{"compound": "LiNiSbO4", "space_group": "Imma, no. 74", "system": "temperature: 300, grain: 20, mass of: Li, mass: 1.0", "method": "Boltzmann equation in r2SCAN+U, with Li's mass set to 1", "remark": "without scattering by spins", "orientation-averaged phonon thermal conductivity at 300 K from the Boltzmann transport equation using r²SCAN+U and a modified mass for one element [W/m·K]": 21.25, "maximum directional κ_lat at T = 300 K from the phonon BTE with r²SCAN+U force constants and an artificial mass for one element [W/m·K]": 28.48, "lattice thermal conductivity along the least conductive direction at 300 K (BTE, r2SCAN+U, atomic mass of one element modified) [W/m·K]": 17.05, "ratio of highest to lowest directional lattice thermal conductivity at 300 K from the Boltzmann transport equation with r2SCAN+U and a modified atomic mass for one element": 1.67, "average κL without isotope scattering at 300 K (r2SCAN+U BTE, one element's mass changed) [W/m·K]": 21.62, "κL along a at 300 K (r2SCAN+U BTE, one element's mass changed) [W/m·K]": 18.22}
{"compound": "CuMg2V2O8", "space_group": "P21/c", "system": "temperature: 300, mass of: Mg, mass: 63.5", "method": "Boltzmann equation in r2SCAN+U, with Mg's mass set to 63.5", "remark": "without scattering by spins", "orientation-averaged phonon thermal conductivity at 300 K from the Boltzmann transport equation using r²SCAN+U and a modified mass for one element [W/m·K]": 6.09, "maximum directional κ_lat at T = 300 K from the phonon BTE with r²SCAN+U force constants and an artificial mass for one element [W/m·K]": 6.63, "lattice thermal conductivity along the least conductive direction at 300 K (BTE, r2SCAN+U, atomic mass of one element modified) [W/m·K]": 5.07, "ratio of highest to lowest directional lattice thermal conductivity at 300 K from the Boltzmann transport equation with r2SCAN+U and a modified atomic mass for one element": 1.31, "average κL without isotope scattering at 300 K (r2SCAN+U BTE, one element's mass changed) [W/m·K]": 6.14, "κL along a at 300 K (r2SCAN+U BTE, one element's mass changed) [W/m·K]": 6.51}
{"compound": "RaCaCu2O4 (radium calcium copper oxide)", "space_group": "P4/mmm, no. 123", "system": "temperature: 300, grain: 50, mass of: Ca, mass: 87.6", "method": "Boltzmann equation in r2SCAN+U, with Ca's mass set to 87.6", "remark": "without scattering by spins", "orientation-averaged phonon thermal conductivity at 300 K from the Boltzmann transport equation using r²SCAN+U and a modified mass for one element [W/m·K]": 4.52, "maximum directional κ_lat at T = 300 K from the phonon BTE with r²SCAN+U force constants and an artificial mass for one element [W/m·K]": 5.51, "lattice thermal conductivity along the least conductive direction at 300 K (BTE, r2SCAN+U, atomic mass of one element modified) [W/m·K]": 2.55, "ratio of highest to lowest directional lattice thermal conductivity at 300 K from the Boltzmann transport equation with r2SCAN+U and a modified atomic mass for one element": 2.16, "average κL without isotope scattering at 300 K (r2SCAN+U BTE, one element's mass changed) [W/m·K]": 4.54, "κL along a at 300 K (r2SCAN+U BTE, one element's mass changed) [W/m·K]": 5.51}
{"compound": "RbMnIO6", "space_group": "P312, no. 149", "system": "temperature: 300, mass of: Rb, mass: 39.1", "method": "Boltzmann equation in r2SCAN+U, with Rb's mass set to 39.1", "remark": "without scattering by spins", "orientation-averaged phonon thermal conductivity at 300 K from the Boltzmann transport equation using r²SCAN+U and a modified mass for one element [W/m·K]": 7.79, "maximum directional κ_lat at T = 300 K from the phonon BTE with r²SCAN+U force constants and an artificial mass for one element [W/m·K]": 10.88, "lattice thermal conductivity along the least conductive direction at 300 K (BTE, r2SCAN+U, atomic mass of one element modified) [W/m·K]": 1.59, "ratio of highest to lowest directional lattice thermal conductivity at 300 K from the Boltzmann transport equation with r2SCAN+U and a modified atomic mass for one element": 6.83, "average κL without isotope scattering at 300 K (r2SCAN+U BTE, one element's mass changed) [W/m·K]": 7.82, "κL along a at 300 K (r2SCAN+U BTE, one element's mass changed) [W/m·K]": 10.88}
{"compound": "Ni2GeO4", "space_group": "Fd-3m", "system": "temperature: 300, grain: 20, mass of: Ge, mass: 28.1", "method": "Boltzmann equation in r2SCAN+U, with Ge's mass set to 28.1", "remark": "without scattering by spins", "orientation-averaged phonon thermal conductivity at 300 K from the Boltzmann transport equation using r²SCAN+U and a modified mass for one element [W/m·K]": 33.82, "maximum directional κ_lat at T = 300 K from the phonon BTE with r²SCAN+U force constants and an artificial mass for one element [W/m·K]": 33.82, "lattice thermal conductivity along the least conductive direction at 300 K (BTE, r2SCAN+U, atomic mass of one element modified) [W/m·K]": 33.82, "ratio of highest to lowest directional lattice thermal conductivity at 300 K from the Boltzmann transport equation with r2SCAN+U and a modified atomic mass for one element": 1.00, "average κL without isotope scattering at 300 K (r2SCAN+U BTE, one element's mass changed) [W/m·K]": 34.76, "κL along a at 300 K (r2SCAN+U BTE, one element's mass changed) [W/m·K]": 33.82}
{"compound": "ZrV2O4 (zirconium vanadium oxide)", "space_group": "Cmmm, no. 65", "system": "temperature: 300, mass of: Zr, mass: 47.9", "method": "Boltzmann equation in r2SCAN+U, with Zr's mass set to 47.9", "remark": "without scattering by spins", "orientation-averaged phonon thermal conductivity at 300 K from the Boltzmann transport equation using r²SCAN+U and a modified mass for one element [W/m·K]": 17.20, "maximum directional κ_lat at T = 300 K from the phonon BTE with r²SCAN+U force constants and an artificial mass for one element [W/m·K]": 28.84, "lattice thermal conductivity along the least conductive direction at 300 K (BTE, r2SCAN+U, atomic mass of one element modified) [W/m·K]": 10.60, "ratio of highest to lowest directional lattice thermal conductivity at 300 K from the Boltzmann transport equation with r2SCAN+U and a modified atomic mass for one element": 2.72, "average κL without isotope scattering at 300 K (r2SCAN+U BTE, one element's mass changed) [W/m·K]": 17.31, "κL along a at 300 K (r2SCAN+U BTE, one element's mass changed) [W/m·K]": 10.60}
{"compound": "DyCrO3", "space_group": "Pnma", "system": "temperature: 300, grain: 50, mass of: Dy, mass: 40.0", "method": "Boltzmann equation in r2SCAN+U, with Dy's mass set to 40", "remark": "without scattering by spins", "orientation-averaged phonon thermal conductivity at 300 K from the Boltzmann transport equation using r²SCAN+U and a modified mass for one element [W/m·K]": 12.13, "maximum directional κ_lat at T = 300 K from the phonon BTE with r²SCAN+U force constants and an artificial mass for one element [W/m·K]": 12.61, "lattice thermal conductivity along the least conductive direction at 300 K (BTE, r2SCAN+U, atomic mass of one element modified) [W/m·K]": 11.74, "ratio of highest to lowest directional lattice thermal conductivity at 300 K from the Boltzmann transport equation with r2SCAN+U and a modified atomic mass for one element": 1.07, "average κL without isotope scattering at 300 K (r2SCAN+U BTE, one element's mass changed) [W/m·K]": 12.20, "κL along a at 300 K (r2SCAN+U BTE, one element's mass changed) [W/m·K]": 12.03}
{"compound": "Ag2CuFeO4", "space_group": "P2/m", "system": "temperature: 300, mass of: Fe, mass: 127.0", "method": "Boltzmann equation in r2SCAN+U, with Fe's mass set to 127", "remark": "without scattering by spins", "orientation-averaged phonon thermal conductivity at 300 K from the Boltzmann transport equation using r²SCAN+U and a modified mass for one element [W/m·K]": 17.27, "maximum directional κ_lat at T = 300 K from the phonon BTE with r²SCAN+U force constants and an artificial mass for one element [W/m·K]": 25.33, "lattice thermal conductivity along the least conductive direction at 300 K (BTE, r2SCAN+U, atomic mass of one element modified) [W/m·K]": 11.70, "ratio of highest to lowest directional lattice thermal conductivity at 300 K from the Boltzmann transport equation with r2SCAN+U and a modified atomic mass for one element": 2.17, "average κL without isotope scattering at 300 K (r2SCAN+U BTE, one element's mass changed) [W/m·K]": 17.47, "κL along a at 300 K (r2SCAN+U BTE, one element's mass changed) [W/m·K]": 11.70}
{"compound": "LiNiSnO4 (lithium nickel tin oxide)", "space_group": "Imma, no. 74", "system": "temperature: 300, grain: 20, mass of: Li, mass: 1.0", "method": "Boltzmann equation in r2SCAN+U, with Li's mass set to 1", "remark": "without scattering by spins", "orientation-averaged phonon thermal conductivity at 300 K from the Boltzmann transport equation using r²SCAN+U and a modified mass for one element [W/m·K]": 14.45, "maximum directional κ_lat at T = 300 K from the phonon BTE with r²SCAN+U force constants and an artificial mass for one element [W/m·K]": 16.29, "lattice thermal conductivity along the least conductive direction at 300 K (BTE, r2SCAN+U, atomic mass of one element modified) [W/m·K]": 12.27, "ratio of highest to lowest directional lattice thermal conductivity at 300 K from the Boltzmann transport equation with r2SCAN+U and a modified atomic mass for one element": 1.33, "average κL without isotope scattering at 300 K (r2SCAN+U BTE, one element's mass changed) [W/m·K]": 14.92, "κL along a at 300 K (r2SCAN+U BTE, one element's mass changed) [W/m·K]": 16.29}
{"compound": "MgNi4O8 (magnesium nickel oxide)", "space_group": "R-3m, no. 166", "system": "temperature: 300, mass of: Mg, mass: 58.7", "method": "Boltzmann equation in r2SCAN+U, with Mg's mass set to 58.7", "remark": "without scattering by spins", "orientation-averaged phonon thermal conductivity at 300 K from the Boltzmann transport equation using r²SCAN+U and a modified mass for one element [W/m·K]": 24.29, "maximum directional κ_lat at T = 300 K from the phonon BTE with r²SCAN+U force constants and an artificial mass for one element [W/m·K]": 32.00, "lattice thermal conductivity along the least conductive direction at 300 K (BTE, r2SCAN+U, atomic mass of one element modified) [W/m·K]": 8.86, "ratio of highest to lowest directional lattice thermal conductivity at 300 K from the Boltzmann transport equation with r2SCAN+U and a modified atomic mass for one element": 3.61, "average κL without isotope scattering at 300 K (r2SCAN+U BTE, one element's mass changed) [W/m·K]": 25.42, "κL along a at 300 K (r2SCAN+U BTE, one element's mass changed) [W/m·K]": 32.00}
{"compound": "Sr6YMn(BO3)6", "space_group": "P-1", "system": "temperature: 300, mass of: Sr, mass: 137.3", "method": "Boltzmann equation in r2SCAN+U, with Sr's mass set to 137.3", "remark": "without scattering by spins", "orientation-averaged phonon thermal conductivity at 300 K from the Boltzmann transport equation using r²SCAN+U and a modified mass for one element [W/m·K]": 1.81, "maximum directional κ_lat at T = 300 K from the phonon BTE with r²SCAN+U force constants and an artificial mass for one element [W/m·K]": 1.99, "lattice thermal conductivity along the least conductive direction at 300 K (BTE, r2SCAN+U, atomic mass of one element modified) [W/m·K]": 1.68, "ratio of highest to lowest directional lattice thermal conductivity at 300 K from the Boltzmann transport equation with r2SCAN+U and a modified atomic mass for one element": 1.19, "average κL without isotope scattering at 300 K (r2SCAN+U BTE, one element's mass changed) [W/m·K]": 1.82, "κL along a at 300 K (r2SCAN+U BTE, one element's mass changed) [W/m·K]": 1.80}
{"compound": "Mg4VO5", "space_group": "I4/m", "system": "temperature: 300, mass of: V, mass: 24.3", "method": "Boltzmann equation in r2SCAN+U, with V's mass set to 24.3", "remark": "without scattering by spins", "orientation-averaged phonon thermal conductivity at 300 K from the Boltzmann transport equation using r²SCAN+U and a modified mass for one element [W/m·K]": 38.77, "maximum directional κ_lat at T = 300 K from the phonon BTE with r²SCAN+U force constants and an artificial mass for one element [W/m·K]": 39.20, "lattice thermal conductivity along the least conductive direction at 300 K (BTE, r2SCAN+U, atomic mass of one element modified) [W/m·K]": 37.89, "ratio of highest to lowest directional lattice thermal conductivity at 300 K from the Boltzmann transport equation with r2SCAN+U and a modified atomic mass for one element": 1.03, "average κL without isotope scattering at 300 K (r2SCAN+U BTE, one element's mass changed) [W/m·K]": 41.91, "κL along a at 300 K (r2SCAN+U BTE, one element's mass changed) [W/m·K]": 39.20}
{"compound": "MnTi2O2(PO4)2", "space_group": "P2_1/c, no. 14", "system": "temperature: 300, grain: 20, mass of: Mn, mass: 24.3", "method": "Boltzmann equation in r2SCAN+U, with Mn's mass set to 24.3", "remark": "without scattering by spins", "orientation-averaged phonon thermal conductivity at 300 K from the Boltzmann transport equation using r²SCAN+U and a modified mass for one element [W/m·K]": 4.60, "maximum directional κ_lat at T = 300 K from the phonon BTE with r²SCAN+U force constants and an artificial mass for one element [W/m·K]": 5.38, "lattice thermal conductivity along the least conductive direction at 300 K (BTE, r2SCAN+U, atomic mass of one element modified) [W/m·K]": 4.09, "ratio of highest to lowest directional lattice thermal conductivity at 300 K from the Boltzmann transport equation with r2SCAN+U and a modified atomic mass for one element": 1.32, "average κL without isotope scattering at 300 K (r2SCAN+U BTE, one element's mass changed) [W/m·K]": 4.61, "κL along a at 300 K (r2SCAN+U BTE, one element's mass changed) [W/m·K]": 4.94}
{"compound": "CuCdMn2O6", "space_group": "C2/m", "system": "temperature: 300, mass of: Cd, mass: 200.6", "method": "Boltzmann equation in r2SCAN+U, with Cd's mass set to 200.6", "remark": "without scattering by spins", "orientation-averaged phonon thermal conductivity at 300 K from the Boltzmann transport equation using r²SCAN+U and a modified mass for one element [W/m·K]": 7.72, "maximum directional κ_lat at T = 300 K from the phonon BTE with r²SCAN+U force constants and an artificial mass for one element [W/m·K]": 9.12, "lattice thermal conductivity along the least conductive direction at 300 K (BTE, r2SCAN+U, atomic mass of one element modified) [W/m·K]": 5.04, "ratio of highest to lowest directional lattice thermal conductivity at 300 K from the Boltzmann transport equation with r2SCAN+U and a modified atomic mass for one element": 1.81, "average κL without isotope scattering at 300 K (r2SCAN+U BTE, one element's mass changed) [W/m·K]": 7.83, "κL along a at 300 K (r2SCAN+U BTE, one element's mass changed) [W/m·K]": 8.96}
{"compound": "Mg30FeVO32 (magnesium iron vanadium oxide)", "space_group": "P4/mmm, no. 123", "system": "temperature: 300, mass of: V, mass: 92.9", "method": "Boltzmann equation in r2SCAN+U, with V's mass set to 92.9", "remark": "without scattering by spins", "orientation-averaged phonon thermal conductivity at 300 K from the Boltzmann transport equation using r²SCAN+U and a modified mass for one element [W/m·K]": 26.48, "maximum directional κ_lat at T = 300 K from the phonon BTE with r²SCAN+U force constants and an artificial mass for one element [W/m·K]": 26.66, "lattice thermal conductivity along the least conductive direction at 300 K (BTE, r2SCAN+U, atomic mass of one element modified) [W/m·K]": 26.10, "ratio of highest to lowest directional lattice thermal conductivity at 300 K from the Boltzmann transport equation with r2SCAN+U and a modified atomic mass for one element": 1.02, "average κL without isotope scattering at 300 K (r2SCAN+U BTE, one element's mass changed) [W/m·K]": 27.49, "κL along a at 300 K (r2SCAN+U BTE, one element's mass changed) [W/m·K]": 26.66}
{"compound": "pseudobrookite-type MgTi2O5", "system": "temperature: 300, mass of: Mg, mass: 58.9", "method": "Boltzmann equation in r2SCAN+U, with Mg's mass set to 58.9", "orientation-averaged phonon thermal conductivity at 300 K from the Boltzmann transport equation using r²SCAN+U and a modified mass for one element [W/m·K]": 9.59, "maximum directional κ_lat at T = 300 K from the phonon BTE with r²SCAN+U force constants and an artificial mass for one element [W/m·K]": 10.21, "lattice thermal conductivity along the least conductive direction at 300 K (BTE, r2SCAN+U, atomic mass of one element modified) [W/m·K]": 8.97, "ratio of highest to lowest directional lattice thermal conductivity at 300 K from the Boltzmann transport equation with r2SCAN+U and a modified atomic mass for one element": 1.14, "average κL without isotope scattering at 300 K (r2SCAN+U BTE, one element's mass changed) [W/m·K]": 9.66, "r2SCAN+U BTE mode-averaged phonon linewidth normalized by frequency at 300 K with mass substitution on one element [%]": 2.69}
{"compound": "SrV2O5", "space_group": "Pmmn", "system": "temperature: 300, grain: 50, mass of: O, mass: 160.0", "method": "Boltzmann equation in r2SCAN+U, with O's mass set to 160", "remark": "without scattering by spins", "orientation-averaged phonon thermal conductivity at 300 K from the Boltzmann transport equation using r²SCAN+U and a modified mass for one element [W/m·K]": 3.63, "maximum directional κ_lat at T = 300 K from the phonon BTE with r²SCAN+U force constants and an artificial mass for one element [W/m·K]": 5.25, "lattice thermal conductivity along the least conductive direction at 300 K (BTE, r2SCAN+U, atomic mass of one element modified) [W/m·K]": 2.19, "ratio of highest to lowest directional lattice thermal conductivity at 300 K from the Boltzmann transport equation with r2SCAN+U and a modified atomic mass for one element": 2.39, "average κL without isotope scattering at 300 K (r2SCAN+U BTE, one element's mass changed) [W/m·K]": 3.64, "κL along a at 300 K (r2SCAN+U BTE, one element's mass changed) [W/m·K]": 5.25}
{"compound": "Cd2Mn3O8", "space_group": "C2/m", "system": "temperature: 300, mass of: Cd, mass: 300.0", "method": "Boltzmann equation in r2SCAN+U, with Cd's mass set to 300", "remark": "without scattering by spins", "orientation-averaged phonon thermal conductivity at 300 K from the Boltzmann transport equation using r²SCAN+U and a modified mass for one element [W/m·K]": 8.33, "maximum directional κ_lat at T = 300 K from the phonon BTE with r²SCAN+U force constants and an artificial mass for one element [W/m·K]": 9.97, "lattice thermal conductivity along the least conductive direction at 300 K (BTE, r2SCAN+U, atomic mass of one element modified) [W/m·K]": 7.11, "ratio of highest to lowest directional lattice thermal conductivity at 300 K from the Boltzmann transport equation with r2SCAN+U and a modified atomic mass for one element": 1.40, "average κL without isotope scattering at 300 K (r2SCAN+U BTE, one element's mass changed) [W/m·K]": 8.48, "κL along a at 300 K (r2SCAN+U BTE, one element's mass changed) [W/m·K]": 7.56}
{"compound": "Ga2VO4 (gallium vanadium oxide)", "space_group": "P4_122, no. 91", "system": "temperature: 300, grain: 50, mass of: Ga, mass: 27.0", "method": "Boltzmann equation in r2SCAN+U, with Ga's mass set to 27", "remark": "without scattering by spins", "orientation-averaged phonon thermal conductivity at 300 K from the Boltzmann transport equation using r²SCAN+U and a modified mass for one element [W/m·K]": 31.91, "maximum directional κ_lat at T = 300 K from the phonon BTE with r²SCAN+U force constants and an artificial mass for one element [W/m·K]": 32.27, "lattice thermal conductivity along the least conductive direction at 300 K (BTE, r2SCAN+U, atomic mass of one element modified) [W/m·K]": 31.74, "ratio of highest to lowest directional lattice thermal conductivity at 300 K from the Boltzmann transport equation with r2SCAN+U and a modified atomic mass for one element": 1.02, "average κL without isotope scattering at 300 K (r2SCAN+U BTE, one element's mass changed) [W/m·K]": 32.03, "κL along a at 300 K (r2SCAN+U BTE, one element's mass changed) [W/m·K]": 31.74}
{"compound": "CaMg30VO32 (calcium magnesium vanadium oxide)", "space_group": "P4/mmm, no. 123", "system": "temperature: 300, mass of: Ca, mass: 92.9", "method": "Boltzmann equation in r2SCAN+U, with Ca's mass set to 92.9", "remark": "without scattering by spins", "orientation-averaged phonon thermal conductivity at 300 K from the Boltzmann transport equation using r²SCAN+U and a modified mass for one element [W/m·K]": 23.94, "maximum directional κ_lat at T = 300 K from the phonon BTE with r²SCAN+U force constants and an artificial mass for one element [W/m·K]": 24.09, "lattice thermal conductivity along the least conductive direction at 300 K (BTE, r2SCAN+U, atomic mass of one element modified) [W/m·K]": 23.64, "ratio of highest to lowest directional lattice thermal conductivity at 300 K from the Boltzmann transport equation with r2SCAN+U and a modified atomic mass for one element": 1.02, "average κL without isotope scattering at 300 K (r2SCAN+U BTE, one element's mass changed) [W/m·K]": 24.83, "κL along a at 300 K (r2SCAN+U BTE, one element's mass changed) [W/m·K]": 24.09}
{"compound": "Bi2Fe4O9 (bismuth iron oxide)", "space_group": "Pbam, no. 55", "system": "temperature: 300, grain: 50, mass of: Bi, mass: 56.0", "method": "Boltzmann equation in r2SCAN+U, with Bi's mass set to 56", "remark": "without scattering by spins", "orientation-averaged phonon thermal conductivity at 300 K from the Boltzmann transport equation using r²SCAN+U and a modified mass for one element [W/m·K]": 4.07, "average κL without isotope scattering at 300 K (r2SCAN+U BTE, one element's mass changed) [W/m·K]": 4.09, "κl,avg (grain size 50 nm, T = 300 K, BTE/r2SCAN+U, mass of one species changed) [W/m·K]": 2.39}
{"compound": "CrHf2O6 (chromium hafnium oxide)", "space_group": "P-1, no. 2", "system": "temperature: 300, mass of: Hf, mass: 91.2", "method": "Boltzmann equation in r2SCAN+U, with Hf's mass set to 91.2", "remark": "without scattering by spins", "orientation-averaged phonon thermal conductivity at 300 K from the Boltzmann transport equation using r²SCAN+U and a modified mass for one element [W/m·K]": 12.43, "maximum directional κ_lat at T = 300 K from the phonon BTE with r²SCAN+U force constants and an artificial mass for one element [W/m·K]": 14.64, "lattice thermal conductivity along the least conductive direction at 300 K (BTE, r2SCAN+U, atomic mass of one element modified) [W/m·K]": 9.70, "ratio of highest to lowest directional lattice thermal conductivity at 300 K from the Boltzmann transport equation with r2SCAN+U and a modified atomic mass for one element": 1.51, "average κL without isotope scattering at 300 K (r2SCAN+U BTE, one element's mass changed) [W/m·K]": 12.46, "κL along a at 300 K (r2SCAN+U BTE, one element's mass changed) [W/m·K]": 14.37}
{"compound": "MgCr2O4", "space_group": "Fd-3m", "system": "temperature: 300, mass of: Mg, mass: 54.9", "method": "Boltzmann equation in r2SCAN+U, with Mg's mass set to 54.9", "remark": "without scattering by spins", "orientation-averaged phonon thermal conductivity at 300 K from the Boltzmann transport equation using r²SCAN+U and a modified mass for one element [W/m·K]": 51.63, "maximum directional κ_lat at T = 300 K from the phonon BTE with r²SCAN+U force constants and an artificial mass for one element [W/m·K]": 51.63, "lattice thermal conductivity along the least conductive direction at 300 K (BTE, r2SCAN+U, atomic mass of one element modified) [W/m·K]": 51.63, "ratio of highest to lowest directional lattice thermal conductivity at 300 K from the Boltzmann transport equation with r2SCAN+U and a modified atomic mass for one element": 1.00, "average κL without isotope scattering at 300 K (r2SCAN+U BTE, one element's mass changed) [W/m·K]": 53.65, "κL along a at 300 K (r2SCAN+U BTE, one element's mass changed) [W/m·K]": 51.63}
{"compound": "Sr3CuMnO6", "space_group": "C2/c", "system": "temperature: 300, mass of: Cu, mass: 300.0", "method": "Boltzmann equation in r2SCAN+U, with Cu's mass set to 300", "remark": "without scattering by spins", "orientation-averaged phonon thermal conductivity at 300 K from the Boltzmann transport equation using r²SCAN+U and a modified mass for one element [W/m·K]": 4.13, "maximum directional κ_lat at T = 300 K from the phonon BTE with r²SCAN+U force constants and an artificial mass for one element [W/m·K]": 5.53, "lattice thermal conductivity along the least conductive direction at 300 K (BTE, r2SCAN+U, atomic mass of one element modified) [W/m·K]": 3.04, "ratio of highest to lowest directional lattice thermal conductivity at 300 K from the Boltzmann transport equation with r2SCAN+U and a modified atomic mass for one element": 1.82, "average κL without isotope scattering at 300 K (r2SCAN+U BTE, one element's mass changed) [W/m·K]": 4.19, "κL along a at 300 K (r2SCAN+U BTE, one element's mass changed) [W/m·K]": 4.62}
{"compound": "Mg3V2O8 (magnesium vanadium oxide)", "space_group": "Cmce, no. 64", "system": "temperature: 300, mass of: Mg, mass: 137.0", "method": "Boltzmann equation in r2SCAN+U+rVV10, with Mg's mass set to 137", "orientation-averaged phonon thermal conductivity at 300 K from the Boltzmann transport equation using r²SCAN+U and a modified mass for one element [W/m·K]": 6.65, "maximum directional κ_lat at T = 300 K from the phonon BTE with r²SCAN+U force constants and an artificial mass for one element [W/m·K]": 7.10, "lattice thermal conductivity along the least conductive direction at 300 K (BTE, r2SCAN+U, atomic mass of one element modified) [W/m·K]": 6.02, "ratio of highest to lowest directional lattice thermal conductivity at 300 K from the Boltzmann transport equation with r2SCAN+U and a modified atomic mass for one element": 1.18, "average κL without isotope scattering at 300 K (r2SCAN+U BTE, one element's mass changed) [W/m·K]": 6.82, "r2SCAN+U BTE mode-averaged phonon linewidth normalized by frequency at 300 K with mass substitution on one element [%]": 2.02}
{"compound": "KGdCuO3 (potassium gadolinium copper oxide)", "space_group": "C2/m, no. 12", "system": "temperature: 300, mass of: K, mass: 132.9", "method": "Boltzmann equation in r2SCAN+U, with K's mass set to 132.9", "remark": "without scattering by spins", "orientation-averaged phonon thermal conductivity at 300 K from the Boltzmann transport equation using r²SCAN+U and a modified mass for one element [W/m·K]": 4.58, "maximum directional κ_lat at T = 300 K from the phonon BTE with r²SCAN+U force constants and an artificial mass for one element [W/m·K]": 6.55, "lattice thermal conductivity along the least conductive direction at 300 K (BTE, r2SCAN+U, atomic mass of one element modified) [W/m·K]": 2.34, "ratio of highest to lowest directional lattice thermal conductivity at 300 K from the Boltzmann transport equation with r2SCAN+U and a modified atomic mass for one element": 2.80, "average κL without isotope scattering at 300 K (r2SCAN+U BTE, one element's mass changed) [W/m·K]": 4.63, "κL along a at 300 K (r2SCAN+U BTE, one element's mass changed) [W/m·K]": 4.83}
{"compound": "MgFeGe2O6", "space_group": "C2/c, no. 15", "system": "temperature: 300, mass of: Mg, mass: 65.4", "method": "Boltzmann equation in r2SCAN+U, with Mg's mass set to 65.4", "remark": "without scattering by spins", "orientation-averaged phonon thermal conductivity at 300 K from the Boltzmann transport equation using r²SCAN+U and a modified mass for one element [W/m·K]": 9.22, "maximum directional κ_lat at T = 300 K from the phonon BTE with r²SCAN+U force constants and an artificial mass for one element [W/m·K]": 12.07, "lattice thermal conductivity along the least conductive direction at 300 K (BTE, r2SCAN+U, atomic mass of one element modified) [W/m·K]": 7.75, "ratio of highest to lowest directional lattice thermal conductivity at 300 K from the Boltzmann transport equation with r2SCAN+U and a modified atomic mass for one element": 1.56, "average κL without isotope scattering at 300 K (r2SCAN+U BTE, one element's mass changed) [W/m·K]": 9.36, "κL along a at 300 K (r2SCAN+U BTE, one element's mass changed) [W/m·K]": 8.04}
{"compound": "NiTiTeO6", "space_group": "P4_2nm, no. 102", "system": "temperature: 300, mass of: Te, mass: 53.0", "method": "Boltzmann equation in r2SCAN+U, with Te's mass set to 53", "remark": "without scattering by spins", "orientation-averaged phonon thermal conductivity at 300 K from the Boltzmann transport equation using r²SCAN+U and a modified mass for one element [W/m·K]": 17.68, "maximum directional κ_lat at T = 300 K from the phonon BTE with r²SCAN+U force constants and an artificial mass for one element [W/m·K]": 18.61, "lattice thermal conductivity along the least conductive direction at 300 K (BTE, r2SCAN+U, atomic mass of one element modified) [W/m·K]": 17.22, "ratio of highest to lowest directional lattice thermal conductivity at 300 K from the Boltzmann transport equation with r2SCAN+U and a modified atomic mass for one element": 1.08, "average κL without isotope scattering at 300 K (r2SCAN+U BTE, one element's mass changed) [W/m·K]": 18.05, "κL along a at 300 K (r2SCAN+U BTE, one element's mass changed) [W/m·K]": 17.22}
{"compound": "Na2Cu5Si4O14", "space_group": "P-1, no. 2", "system": "temperature: 300, mass of: Na, mass: 133.0", "method": "Boltzmann equation in r2SCAN+U, with Na's mass set to 133", "remark": "without scattering by spins", "orientation-averaged phonon thermal conductivity at 300 K from the Boltzmann transport equation using r²SCAN+U and a modified mass for one element [W/m·K]": 3.49, "maximum directional κ_lat at T = 300 K from the phonon BTE with r²SCAN+U force constants and an artificial mass for one element [W/m·K]": 4.84, "lattice thermal conductivity along the least conductive direction at 300 K (BTE, r2SCAN+U, atomic mass of one element modified) [W/m·K]": 1.43, "ratio of highest to lowest directional lattice thermal conductivity at 300 K from the Boltzmann transport equation with r2SCAN+U and a modified atomic mass for one element": 3.39, "average κL without isotope scattering at 300 K (r2SCAN+U BTE, one element's mass changed) [W/m·K]": 3.50, "κL along a at 300 K (r2SCAN+U BTE, one element's mass changed) [W/m·K]": 3.01}
{"compound": "TiGeO3", "space_group": "R-3, no. 148", "system": "temperature: 300, mass of: Ti, mass: 91.2", "method": "Boltzmann equation in r2SCAN+U+rVV10, with Ti's mass set to 91.2", "orientation-averaged phonon thermal conductivity at 300 K from the Boltzmann transport equation using r²SCAN+U and a modified mass for one element [W/m·K]": 10.78, "average κL without isotope scattering at 300 K (r2SCAN+U BTE, one element's mass changed) [W/m·K]": 10.87, "r2SCAN+U BTE mode-averaged phonon linewidth normalized by frequency at 300 K with mass substitution on one element [%]": 3.61, "fraction of κL due to wave-like tunneling at 300 K from the r2SCAN+U Boltzmann transport equation with one element's atomic mass altered [%]": 3.39, "τ_4ph⁻¹/τ_tot⁻¹ of heat-carrying modes (300 K, BTE, r²SCAN+U, modified mass for one element) [%]": 8.3, "phonon MFP at 50% κL accumulation at 300 K from the r2SCAN+U BTE with the atomic mass of one element modified [nm]": 175.6}
{"compound": "MnTeO3", "space_group": "Pnma, no. 62", "system": "temperature: 300, mass of: Te, mass: 79.0", "method": "Boltzmann equation in r2SCAN+U, with Te's mass set to 79", "remark": "without scattering by spins", "orientation-averaged phonon thermal conductivity at 300 K from the Boltzmann transport equation using r²SCAN+U and a modified mass for one element [W/m·K]": 2.52, "maximum directional κ_lat at T = 300 K from the phonon BTE with r²SCAN+U force constants and an artificial mass for one element [W/m·K]": 2.83, "lattice thermal conductivity along the least conductive direction at 300 K (BTE, r2SCAN+U, atomic mass of one element modified) [W/m·K]": 2.29, "ratio of highest to lowest directional lattice thermal conductivity at 300 K from the Boltzmann transport equation with r2SCAN+U and a modified atomic mass for one element": 1.23, "average κL without isotope scattering at 300 K (r2SCAN+U BTE, one element's mass changed) [W/m·K]": 2.53, "κL along a at 300 K (r2SCAN+U BTE, one element's mass changed) [W/m·K]": 2.44}
{"compound": "Lu3CuO6 (lutetium copper oxide)", "space_group": "P-1, no. 2", "system": "temperature: 300, mass of: Lu, mass: 69.7", "method": "Boltzmann equation in r2SCAN+U, with Lu's mass set to 69.7", "orientation-averaged phonon thermal conductivity at 300 K from the Boltzmann transport equation using r²SCAN+U and a modified mass for one element [W/m·K]": 8.68, "maximum directional κ_lat at T = 300 K from the phonon BTE with r²SCAN+U force constants and an artificial mass for one element [W/m·K]": 9.91, "lattice thermal conductivity along the least conductive direction at 300 K (BTE, r2SCAN+U, atomic mass of one element modified) [W/m·K]": 7.06, "ratio of highest to lowest directional lattice thermal conductivity at 300 K from the Boltzmann transport equation with r2SCAN+U and a modified atomic mass for one element": 1.40, "average κL without isotope scattering at 300 K (r2SCAN+U BTE, one element's mass changed) [W/m·K]": 8.69, "r2SCAN+U BTE mode-averaged phonon linewidth normalized by frequency at 300 K with mass substitution on one element [%]": 2.90}